Simulation summary

[PBE0-D3(BJ)//ωB97X-D3(BJ)] gas-phase abstraction Sc(MeCp)3 + CH3 → Sc(cyclo[C(CH2)CHCHCHCH])(MeCp)2 + CH4 (remark: the same calculation in ωB97M-V missed its lab check on activation energies): Δ‡H at 298 K (doublet PES, referenced to separated reactants) = 21.7 kJ/mol
[r²SCAN ΔSCF on r²SCAN+rVV10 geometries] (111) facet of MgO, hydroxylated to 13.1 bridging OH per nm², C atom (bonded to 3 H and C; one of 2 alike) of intact adsorbed ZnEt2, at a coverage of 1.09/nm² (remark: not checked against measurements): ΔBE(C 1s) relative to the C bonded to 3 H and C in gaseous diethylzinc = -2.46 eV, initial-state part of the C 1s shift (relative to C bonded to 3 H and C in gaseous ZnEt2) = -1.66 eV, final-state (screening) part of the C 1s shift relative to C bonded to 3 H and C in gaseous ZnEt2 = -0.80 eV
[ωB97X-D3(BJ)] vapor-phase conversion of Ta(CH3)3Cl2 and SiCl(CH3)3 into Ta(CH3)2Cl3 and Si(CH3)4 by exchange of ligands: bond length r(Ta–C) (reactant 1, reacting bond) = 2.14 Å, first-reactant Mayer bond order for the Ta–C bond that undergoes reaction = 1.10, net charge on the Ta atom in reactant 1 by Hirshfeld partitioning = 0.68 e, length of the reacting Si–Cl bond in the second reactant = 2.08 Å, Mayer bond order of the reacting Si-Cl bond in the second reactant = 1.09, Hirshfeld charge of the silicon atom in the second reactant = 0.39 e
[r²SCAN+rVV10] initially bare Cu(100), after adsorbing 3.9 F per nm², removal of one surface atom as Cu(g), 1.01 nm² cell (remark: not checked against measurements; an upper bound): removal energy of the most easily removed site found, with surface species providing any ligands = 4.23 eV
[DFT-r2SCAN] amorphous phase of In-Ga-Zn-O with 1:4:1 cation stoichiometry, O atom (bonded to 2 In and 1 Ga; 3.45 Å from the defect) at an O vacancy (charge +2; the missing O was bonded to 3 Ga; nearest metals Ga at 1.7 Å, Ga at 2.3 Å, Ga at 2.3 Å, Ga at 3.4 Å and Ga at 3.6 Å) (remark: not checked against measurements; a learned potential made the glass; without the cell's charged background, about 0.2 eV higher per unit of positive charge; with the core hole its sign may differ): O 1s binding energy shift in the initial-state approximation, relative to the O mean in the pristine film = -0.37 eV, O 1s binding energy shift in the initial-state approximation, relative to the same atom without the defect = -0.28 eV
[HSE06 on r²SCAN geometries] amorphous In-Ga-Zn oxide (In:Ga:Zn = 5:1:6), Zn atom (bonded to 4 O at 1.97 to 2.03 Å), defect-free, quenched sample 6 (remark: such values missed their lab check; a learned potential made the glass): zinc-67 quadrupolar coupling C_Q = -8.6 MHz
[PBEsol on r²SCAN geometries] cubic RhAl [Pm-3m, no. 221], vacancy-mediated yttrium diffusion, substitutional on the Al site, paired with V_Al (remark: not checked against measurements; an upper bound; activation energies built on it missed their lab check): activation energy for migration in three dimensions = 1.96 eV, peak energy of the highest impurity–vacancy exchange step, measured from the most strongly bound impurity–vacancy pair = 1.48 eV
[HSE06 on r²SCAN geometries] amorphous Ga-Zn mixed oxide with a molar Ga-to-Zn ratio of 1:2, Zn atom (bonded to 4 O at 1.88 to 2.26 Å), quenched structure 5, no defects (remark: such values missed their lab check; a learned potential made the glass): zinc-67 quadrupolar coupling C_Q = 37.7 MHz
[r²SCAN+rVV10] hydroxylated monoclinic ZrO2(-111), with 4.5 bridging OH per nm², gain peak (mostly the O-H stretch of weakly hydrogen-bonded OH bonded to Zr) in the infrared difference spectrum (after less before, reacting groups only, field normal to the surface, 20 cm-1 line width) of the step O-HfCl3* + H2O → O-HfCl2(OH)* + HCl (earlier: HfCl4 binds at O-H and loses Cl as HCl), 1.3 nm² cell (remark: such values missed their lab check in r2SCAN+rVV10; the product may have lower forms): band position (harmonic approximation) = 3756 1/cm
[HSE06 on r²SCAN geometries] amorphous In-Zn oxide (In:Zn = 5:1), In atom (bonded to 6 O at 2.04 to 2.41 Å), defect-free, quenched sample 7 (remark: such values missed their lab check, which had only other elements; a learned potential made the glass): quadrupole coupling constant C_Q of ¹¹⁵In = -306 MHz
[HSE06 on r²SCAN geometries] amorphous phase of In-Ga-Zn-O with 3:1:1 cation stoichiometry, O atom (bonded to 1 In and 2 Ga at 1.86 to 2.05 Å), quenched structure 7, no defects (remark: such values missed their lab check; a learned potential made the glass): ¹⁷O quadrupole coupling C_Q (eQV_zz/h) = 6.23 MHz
[RPBE//r²SCAN+rVV10] initially unpassivated RuAl(110) with chlorine adsorbed to an areal density of 12.0 atoms/nm², removal of one surface atom as AlCl3(g), 1.00 nm² slab cell (remark: not checked against measurements; a rebuilt layer, which a real surface needn't reach; an upper bound; r2SCAN+rVV10's magnetism here may be an artefact): removal energy of the most easily removed site found, with surface species providing any ligands = -0.56 eV
[binary-encounter-Bethe (BEB) theory on Hartree-Fock orbitals with an ωB97M-V threshold] gaseous RuCp2, name: bis(cyclopentadienyl)ruthenium (remark: not checked against measurements): electron-impact ionisation rate coefficient for Maxwellian electrons at kT = 2 eV = 1.8e-15 m³/s, electron-impact ionisation rate coefficient for Maxwellian electrons at kT = 3 eV = 9.9e-15 m³/s
[DFT (LDA)] anatase-type TiO2 containing 1 interstitial H and 1 Ti-site Nd for every 16 formula units, lowest-energy arrangement found, relaxed stress-free, SG Pm, a ≤ b per the ideal anatase lattice, single domain at 0 K with strain fixed (remark: the same calculation in r2SCAN+rVV10 missed its lab check): mean static dielectric constant ε_0 = 38.2, total (electronic + ionic) dielectric constant along a = 42.8, static dielectric tensor component ε_bb = 46.9, static dielectric constant along c = 24.9
[harmonic transition-state theory on optB88-vdW//rev-vdW-DF2] AlCl3(ads) → AlCl2(ads) + Cl(ads) on Al/Cu-terminated θ-CuAl2(101) (remark: the same calculation in rev-vdW-DF2 missed its lab check on barriers): log10 of the forward rate coefficient in s⁻¹ at 200 °C = 12.1, log10 of the forward rate coefficient in s⁻¹ at 300 °C = 12.3, log10 of the forward rate coefficient in s⁻¹ at 400 °C = 12.3, log10(k_rev/s⁻¹) at 300 °C, per site at unit coverages = 12.6, base-10 logarithm of the reactive sticking coefficient at 300 °C = 0.0
[r²SCAN+rVV10] hydroxylated α-cristobalite SiO2(101) (single silanols, 4.9 OH/nm²), band of the Si-O stretch of OH bonded to Si (mixed with the bend of OH bonded to Si; motion of the slab's own bonds; 6 modes per cell) at the reacting site before the step O-H* + SiMe3(NC4H8) → O-SiMe2(NC4H8)* + CH4, 1.6 nm² per periodic cell: avg. bond length (stretching bonds) = 1.630 Å, Cartesian IFC between the bonded atoms in the bond direction = 26.3 eV/Å², fraction of the band's vibrational character from the assigned motion = 55 %
[r²SCAN+rVV10] Ta(110) surface, no adsorbates or surface termination groups, reaction NH2* → NH* + H* (ligand's decomposition on a metal; following NH3 → NH2* + H), in-plane supercell area 1.23 nm²: TS bond length of the N–H bond that is cleaved = 1.26 Å, lower bound on the TS imaginary frequency = 949 1/cm
[DFT-HSE06] HfO2/SiO2/Si(110), O atom (bonded to 4 Hf at 2.11 to 2.31 Å; 0.2 Å from the defect's centre; 2.9 Å into the amorphous HfO2 from the SiO2/HfO2 interface nearest the channel's upper face) at an O vacancy (charge +2; 2.9 Å into the amorphous HfO2 from the SiO2/HfO2 interface nearest the channel's upper face) in a stack (remark: one small model of the interface; atoms move off their sites; the defect has rebonded away from its first site): ground-state IAO charge of O = -0.82 e
[LC-ωPBE] V_O defect in the interface region of a-HfO2 on a-SiO2, interface model 2, 5.3 Å into the amorphous SiO2 from interface 1, total charge 0, reaction: Si-Si + a free H atom → Si• + H-Si, or a bridge of H (remark: one path at one site in one model; not checked against measurements): activation energy of the forward reaction = 0.14 eV, reverse activation energy = 1.84 eV, E_FS − E_IS = -1.71 eV
[rev-vdW-DF2] reaction Ir(C2H4)2(acac)* → Ir(CH3C(O)CC(CH3)O)(C2H4)2* + H* on Ir(111) precovered with 5.0 C2H5 per nm², 1.61 nm² cell, acac: acetylacetonate (remark: this method missed its lab check on clean surfaces' barriers; the barrier may be far too high, as the top wasn't joined to the reactant; any barrier to entering the layer is left out; no saddle, as the path falls straight to the products): E_a,app along the proposed path (gas-phase reactant as reference) = 1.69 eV
[DFT-r2SCAN] amorphous phase of In-Ga-Zn-O with 1:2:1 cation stoichiometry, 11 O atoms (those within 4 Å of the defect) at an O vacancy (charge +2; the missing O was bonded to 2 Ga and 1 Zn; nearest metals Zn at 2.1 Å, Ga at 2.3 Å, Ga at 2.9 Å, Ga at 3.0 Å and Zn at 3.7 Å) (remark: not checked against measurements; a learned potential made the glass; without the cell's charged background, about 0.2 eV higher per unit of positive charge): average initial-state O 1s core-level binding energy shift relative to the same atoms in the defect-free structure = -0.02 eV
[TASK] N vacancy with added O near the interface of Si3N4 on the polar faces of Al0.25Ga0.75N, in Al0.25Ga0.75N, 3.9 Å from the metal-polar Al0.25Ga0.75N(0001)/Si3N4 interface (no. 1) (remark: one site in one model; a metastable level in HSE06; the same calculation in HSE06 missed its lab check): energy of the +1/0 transition level relative to the valence-band edge of Al0.25Ga0.75N = 3.67 eV, energy of the 0/-1 transition level relative to the valence-band edge of Al0.25Ga0.75N = 3.55 eV
[LDA on r²SCAN+rVV10 geometries] a free-standing (101) film of 6 cation layers cut from polar orthorhombic (Pca21) HfO2, polar axis c, with 1 × (F⁻ added on the positive face and O replaced by F on the negative face) per 36 Å² cell (remark: not checked against measurements; the bare film is only metastable): reaction energy per pair of surface charges added to the bare film, consuming HF and releasing H2O (negative = favorable) = -4.272 eV
[DFT-HSE06] P21/c ZrO2 with 18.8% of the cations replaced by Pr, charge-balanced by O vacancies at 4.69% site concentration, zero stress, one Zr26Pr6O61 special quasirandom structure (SQS) (remark: not checked against measurements): mean electronic dielectric constant = 4.35
[DFT-HSE06] cubic ZnTe, Ge_Zn center, lowest-energy configuration for each charge state (remark: not checked against measurements): defect relaxation volume in charge state +2 at E_F = E_VBM = 14.8 Å3, Ω_rel for q = +2 with E_F at the conduction-band minimum = 49.9 Å3, change in formation energy per unit tensile biaxial strain in the (001) plane for charge state +2 with the Fermi level at the valence band maximum = -41 meV/%, strain coefficient of the formation energy for uniaxial stress along [110], tension positive, charge state q = +2, E_F = VBM = -20 meV/%
[PBEsol on HSE06 geometries] 2H-AlN, Ga_Al-Zr_Al, charge 0, spin 1/2, about Cs symmetry, nucleus: Al with 4 N at 1.87 to 1.92 Å, 3.0 Å from the atom with the most spin: ²⁷Al nuclear quadrupole coupling constant (NQCC) = -2.61 MHz, spin-up minus spin-down electron count in the atom's Voronoi cell = 0.016 electrons
[RPBE ΔSCF on r²SCAN+rVV10 geometries] bare CoSi2(111), ending in a Si-Co-Si trilayer, C atom (in C4CoO4; bonded to O and Co; C-O 1.14 Å, C-Co 1.79 Å; one of 2 alike) of reacted Co2(CO)8 (split into 2 × C4CoO4 (on Co and Si)), coverage 0.91 per nm² (remark: not checked against measurements; other products may be lower): core-level C 1s binding-energy shift (relative to C bonded to O and Co in gaseous Co2(CO)8, a mean over 6 such atoms, after adding the adsorbate-free surface's work function) = -2.40 eV
[r²SCAN+rVV10] hydroxylated hexagonal La2O3(0001), with 10.0 OH per nm², surface O atom (bonded to H and 2 La, and to Ti of the adsorbate; level with the adsorbate-free surface's top heavy atom; one of 2 alike) beside the adsorbed product of the step O-H* + TiCl4 → O-TiCl3* + HCl, coverage 0.83 per nm² (remark: one of several forms of this termination; the surface is metastable, as it has a lower form; the product may have lower forms): bond length d(O-H) = 0.97 Å, shortest O–La bond length = 2.51 Å, max. O-La bond distance = 2.97 Å, O–Ti(ads) bond length = 2.01 Å
[DFT-PBEsol] bixbyite Sc2O3, V_Sc-mediated Fe_Sc diffusion, path: the lowest for long-range travel, charge -3 (remark: not checked against measurements): migration barrier = 2.25 eV
[DFT-r2SCAN] alpha-quartz GeO2 [P3121], Gd on Ge's site: number of unpaired electrons outside 4f shells in charge state +3 = 0.0, number of unpaired electrons outside 4f shells in charge state +2 = 1, number of unpaired electrons outside 4f shells in charge state 0 = 1, number of unpaired electrons outside 4f shells in charge state -1 = 0.0
[r²SCAN+rVV10//rev-vdW-DF2] NH2NH adsorbed on Ru(10-15) precovered with 1.8 (Cp) per nm², 1.69 nm² cell (remark: the same calculation in rev-vdW-DF2 missed its lab check on clean surfaces): formation energy with NH3(g) and H2(g) as reference states = 0.23 eV
[DFT-HSE06] cubic BN, Si_B-H_i, charge +1, spin 1/2, about C3v symmetry, nucleus: N with 4 B at 1.53 to 1.57 Å, 3.13 Å from the atom with the most spin, mean of 3 alike (remark: this charge is never the stable one): ¹⁴N isotropic hyperfine coupling constant = 5.88 MHz, nitrogen-14 anisotropic hyperfine parameter (A∥ − a)/2 = 0.61 MHz, ¹⁴N nuclear quadrupole coupling constant = -0.16 MHz, asymmetry parameter η = 0.46, spin-up minus spin-down electron count in the atom's Voronoi cell = 0.010 electrons, s contribution to the site's PAW-sphere spin magnetisation = 0.002 electrons